Simulation summary

At the DFT (r2SCAN) level, LaHfPt (P4/nmm, tetragonal) shows a nearest neighbours (Hf–Pt) of 2.70 Å and a nearest neighbours (La–Pt) of 2.96 Å.
At the r2SCAN+U shifted to the HSE06 gap level, LiNbO3-type manganese metastannate shows a refractive index at 589 nm (across c) of 2.14 and a refractive index at 589 nm (along c) of 2.03.
According to DFT (r2SCAN), YSn5 (Pmmn, orthorhombic) has a field gradient Vzz (Y) of 1.99 ×10²¹ V/m² and a field gradient's asymmetry (Y) of 0.99.
At the r2SCAN+U level, CuNi3O6 (Cmmm, orthorhombic) shows a magnetisation of 0.13 T and a spin polarisation at Fermi level of -65 %.
At the DFT (r2SCAN) level, Sc5TeSe5 (C2/m, monoclinic) shows a reflectance (450 nm) of 27 %, a reflectance (550 nm) of 16 %, a reflectance (633 nm) of 11 % and a reflectance (650 nm) of 11 %.
According to r2SCAN+rVV10, La8S11 (Cmcm, orthorhombic) has a mean Bader basin volume (La) of 21.7 Å³ and a mean Bader basin volume (S) of 30.5 Å³.
At the DFT (r2SCAN) level, SrAuO2 (C2/m, monoclinic) shows a formation energy of -1.69 eV/atom.
At the r2SCAN+rVV10 level, Cu2As2Se5 (C2/m, monoclinic) shows a colour CIELAB (L*) of 64, a colour CIELAB (a*) of 5, a colour CIELAB (b*) of 5 and a colour CIELAB (C*) of 7.